Computed values

- Na<sub>2</sub>La<sub>4</sub>Ta<sub>2</sub>S<sub>11</sub>O in P1: r²SCAN longest La bond length in the first coordination shell 3.294 Å
- KRbLaYTe4 in P2/m, -0.8% biaxial strain in the (001) plane: HSE06 longest La bond length in the first coordination shell 3.218 Å, out-of-plane strain normal to (001) 0.615 %
- LaAlSeS in Pm, +0.8% biaxial strain in the (001) plane: HSE06 longest La bond length in the first coordination shell 3.187 Å
- LaSe<sub>2</sub> (lanthanum selenide) in Immm, +0.75% biaxial strain in the (010) plane: r²SCAN longest La bond length in the first coordination shell 3.276 Å, out-of-plane strain normal to (010) -0.506 %
- Ba<sub>2</sub>LaNbO<sub>6</sub> (barium lanthanum niobium oxide) in C2/m, +2% uniaxial strain along [100]: HSE06 longest La bond length in the first coordination shell 2.417 Å, ⟨ε<sub>⊥</sub>⟩ -0.565 %
- LaYCo intermetallic in Immm: r²SCAN longest La bond length in the first coordination shell 2.608 Å
- K2Li4LaAcAs4 in C2/m, under biaxial strain of +1% in the (001) plane: r²SCAN longest La bond length in the first coordination shell 3.414 Å, out-of-plane strain normal to (001) -0.460 %
- La<sub>2</sub>Y<sub>2</sub>PSbBi<sub>2</sub> in P2/m, +1.2% biaxial strain in the (100) plane: r²SCAN longest La bond length in the first coordination shell 3.276 Å, out-of-plane strain normal to (100) -1.077 %
- La6As2SbBi3 in C2/m, at 3 GPa: r²SCAN longest La bond length in the first coordination shell 3.281 Å, volume strain ε<sub>V</sub> -4.686 %
- LaCeIr<sub>2</sub>Ga<sub>6</sub> intermetallic in Amm2: r²SCAN longest La bond length in the first coordination shell 3.441 Å
- LaSbS2F2 in Pmn21: r²SCAN longest La bond length in the first coordination shell 2.390 Å
- Ba<sub>2</sub>LaBiO<sub>6</sub> (barium lanthanum bismuth oxide) in C2/m, -1.5% uniaxial strain along [010]: HSE06 longest La bond length in the first coordination shell 2.384 Å, ⟨ε<sub>⊥</sub>⟩ 0.428 %
- Ba<sub>3</sub>LaO<sub>4</sub> (barium lanthanum oxide) in C2/m, -4.5% biaxial strain in the (001) plane: r²SCAN longest La bond length in the first coordination shell 2.523 Å, out-of-plane strain normal to (001) 3.681 %
- LaNiO<sub>4</sub> (lanthanum nickel oxide) in P-1, +2% uniaxial strain along [001]: PBEsol longest La bond length in the first coordination shell 2.572 Å, ⟨ε<sub>⊥</sub>⟩ -0.740 %
- La<sub>2</sub>Ag<sub>4</sub>ZnIn<sub>3</sub> intermetallic in Amm2: r²SCAN longest La bond length in the first coordination shell 4.226 Å
- LaAuSe2 in Pnnm, -3% biaxial strain in the (010) plane: HSE06 longest La bond length in the first coordination shell 3.064 Å, out-of-plane strain normal to (010) 3.900 %